Calculated properties

r²SCAN+rVV10 gives a single molybdenum adatom on W(110) whose surface layer is a quarter Ag (remark: the added element's arrangement is assumed) an adatom–W bond length (shortest) at the most stable site of 2.44 angstrom, an adsorption height at the most stable site, measured from the clean surface's topmost atom of 1.37 angstrom, a net Bader charge at the lowest-energy adsorption site of -0.04 e and a magnitude of the adatom's Hirshfeld magnetic moment (spin only) at the lowest-energy site of 0.00 μ_B.